First-principles data

Sc₂HfRh₃ in Cmmm by r2SCAN => ε_2^inter(3 eV) 7.1, ε_2^inter(5 eV) 14